LDA gives cubic AgIn₂ [Fm3̄m] (remark: doubtful) a D(E) averaged from about 0.4 eV below to about 0.4 eV above EF of 0.344 states/eV per atom. r2SCAN predicts that cubic K₂NbRuO₆ [Fm3̄m] has a D(E) averaged from about 0.4 eV below to about 0.4 eV above EF of 0.498 states/eV per atom. LDA gives the Ge(Ti) defect in 1T-titanium diselenide (1 out of 9) a D(E) averaged from about 0.4 eV below to about 0.4 eV above EF of 0.361 states/eV per atom. LAK gives the neutral Al(V) defect (site 1 of 2) in hexagonal MgV₄AlC₂ [P6̄m2] (32-atom host supercell) a D(E) averaged from about 0.4 eV below to about 0.4 eV above EF of 0.564 states/eV per atom. vdW-DF-cx predicts that monoclinic Rh₃IrGe₄ [Pm] has a D(E) averaged from about 0.4 eV below to about 0.4 eV above EF of 0.476 states/eV per atom. r²SCAN+D3(BJ) gives the neutral Va(V) defect in monoclinic VIrO₅ [C2/c] (28-atom host supercell) a D(E) averaged from about 0.4 eV below to about 0.4 eV above EF of 0.352 states/eV per atom, an electron spin polarization in an energy window around EF of 23.70 %, a net spin magnetization integrated over the cell of 3.027 μ_B and a largest atomic spin magnetic moment of 0.774 μ_B. MS1 predicts that rhombohedral lithium hexachloroiridate(IV) [R3̄] has a D(E) averaged from about 0.4 eV below to about 0.4 eV above EF of 0.542 states/eV per atom, an electron spin polarization in an energy window around EF of -44.37 % and a largest atomic spin magnetic moment of 0.611 μ_B. N12 predicts that the neutral Va(Si) defect (site 1 of 3) in tetragonal Y₂Ni₃AlSi₄ [P4̄m2] (30-atom host supercell) has a D(E) averaged from about 0.4 eV below to about 0.4 eV above EF of 0.402 states/eV per atom. PBEsol predicts that the W(Mo) defect in hexagonal VMo₂CrN₄ [P6̄m2] (1 out of 8) has a D(E) averaged from about 0.4 eV below to about 0.4 eV above EF of 0.475 states/eV per atom. MS-PBEl predicts that the neutral Zr(Ge) defect in monoclinic Zr₄GeP₂ [P2₁/m] (28-atom host supercell) has a D(E) averaged from about 0.4 eV below to about 0.4 eV above EF of 0.556 states/eV per atom. PBEsol predicts that the O(N) defect (next to 3 Hf and 3 Zr) in monoclinic Hf₃ZrC₃N [Cm] (1 out of 6) (remark: doubtful: it relaxed to a cell whose proportions differ from the given one's by over 8%) has a D(E) averaged from about 0.4 eV below to about 0.4 eV above EF of 0.186 states/eV per atom. HSE06 gives the Ni(Pd) defect in tetragonal PdAuAgIn [I4̄m2] (1 out of 8) a D(E) averaged from about 0.4 eV below to about 0.4 eV above EF of 0.303 states/eV per atom.